Simulation summary

According to HSE, an In atom (bonded to 4 O at 2.07 to 2.29 Å and 1 N at 2.14 Å; bonded to the added N; 1.1 Å into the amorphous InGaZnO4 from the interface) at an O vacancy with added N (charge -1; 2.5 Å into the amorphous InGaZnO4 from the interface) in a stack of amorphous InGaZnO4 capped with amorphous Al2O3 (remark: one small model of the interface; includes a wider rearrangement of the stack) has a ground-state IAO charge of In of 1.18 e.
At the HSE level, an In atom (bonded to 6 O at 2.06 to 2.37 Å; 7.0 Å into the amorphous In2O3 from the interface) in a stack of amorphous In2O3 capped with amorphous HfO2 (remark: one small model of the interface) shows a ground-state IAO charge of In of 1.26 e.
According to HSE, an In atom (bonded to 4 O at 2.06 to 2.20 Å and 1 N at 2.20 Å; bonded to the added N; 3.1 Å into the amorphous In3GaZn2O8 from the interface) at N on O's site with added H (charge 0; 2.4 Å into the amorphous In3GaZn2O8 from the interface) in a stack of amorphous In3GaZn2O8 capped with amorphous HfO2 (remark: one small model of the interface; a lower structure may be missing) has a ground-state IAO charge of In of 1.16 e.
At the HSE level, an In atom (bonded to 1 H at 1.72 Å, 1 O at 2.16 Å and 2 P at 2.55 to 2.56 Å; 0.5 Å into the InP from the interface) in a stack of In-terminated InP(001)/HfO2 heterostructure (remark: one small model of the interface) shows a ground-state IAO charge of In of 0.59 e.
According to HSE, an In atom (bonded to 5 O at 2.01 to 2.30 Å; 6.2 Å into the amorphous In3GaZn2O8 from the interface) in a stack of amorphous In3GaZn2O8 capped with amorphous Al2O3 (remark: one small model of the interface) has a ground-state IAO charge of In of 1.18 e.
At the HSE level, an In atom (bonded to 6 O at 2.11 to 2.28 Å; 3.4 Å into the amorphous InGaZn4O7 from the interface) in a stack of amorphous InGaZn4O7 capped with amorphous Al2O3 (remark: one small model of the interface) shows a ground-state IAO charge of In of 1.14 e.
According to HSE, an In atom (bonded to 5 O at 2.07 to 2.29 Å; 4.8 Å into the amorphous InGaZn4O7 from the interface) in a stack of amorphous InGaZn4O7 capped with amorphous HfO2 (remark: one small model of the interface) has a ground-state IAO charge of In of 1.10 e.
According to HSE, an In atom (bonded to 4 As at 2.62 Å; 2.2 Å into the In0.5Ga0.5As from the interface) in a stack of In0.5Al0.5As/In0.5Ga0.5As(001) with the In0.5Al0.5As coherently strained to the substrate (remark: one small model of the interface; the alloy is an ordered stand-in) has a ground-state IAO charge of In of 0.24 e.
According to HSE, an In atom (bonded to 5 O at 2.06 to 2.22 Å; 2.2 Å from the defect's centre; 1.0 Å into the amorphous InGa3Zn2O8 from the interface) at an O vacancy (charge +2; 2.5 Å into the amorphous InGa3Zn2O8 from the interface) in a stack of amorphous InGa3Zn2O8 capped with amorphous HfO2 (remark: one small model of the interface; includes a wider rearrangement of the stack) has a ground-state IAO charge of In of 1.19 e.
At the HSE level, an In atom (bonded to 5 O at 2.19 to 2.35 Å and 1 Ga at 2.96 Å; 1.9 Å from the defect's centre; 4.7 Å into the amorphous InGaZnO4 from the interface) at an O vacancy (charge 0; 6.5 Å into the amorphous InGaZnO4 from the interface) in a stack of amorphous InGaZnO4 capped with amorphous HfO2 (remark: one small model of the interface) shows a ground-state IAO charge of In of 0.93 e.
According to HSE, an In atom (bonded to 4 P at 2.55 to 2.56 Å; 9.4 Å into the InP from the interface) in a stack of In-terminated InP(001)/Al2O3 heterostructure (remark: one small model of the interface) has a ground-state IAO charge of In of 0.32 e.